DFT results

DD-PBE0 on HSE06 geometries run on wurtzite ZnO, N_O–V_Zn, charge -2, spin 1/2, about Cs symmetry, nucleus: O with 3 Zn at 1.88 to 1.89 Å, 3.6 Å from the atom with the most spin, mean of 2 alike finished: ¹⁷O A_iso = -1.39 MHz, ¹⁷O anisotropic hfi parameter (A∥ − a)/2 = -0.82 MHz, CQ(¹⁷O) = 4.35 MHz, integrated spin magnetization in the atom's Voronoi volume = 0.004 electrons
r2SCAN-D4//ωB97X-D3(BJ) run on gas-phase dissociation HfCp(NMe2) → HfCp + NMe2 (remark: not checked against measurements) finished: 0 K bond dissociation energy = 3.76 eV
LC-ωPBE-D3(BJ)/SMD//B3LYP-D4 run on transformation of HF plus SiH2F2 into SiHF3 plus H2 under aqueous conditions, un-ionized molecules at 1 M in pure water, without explicit solvation (remark: checked against only a few measurements; the continuum hydrates HF too weakly) finished: change in Gibbs energy on reaction at 25 °C = -111.1 kJ/mol
r2SCAN+rVV10 run on Nb-doped 2H-MoSe2 (P63/mmc) with 3.12% of Mo sites substituted (5.0×10²⁰ cm⁻³), bulk layered crystal, periodic array of neutral dopants, at the undoped r2SCAN+rVV10 lattice, site symmetry -6m2 (remark: not checked against measurements) finished: mean Nb nearest-neighbour bond length = 2.568 Å, displacement of the Nb atom from its ideal lattice site = 0.00 Å, average bond length of the replaced host atom before doping = 2.530 Å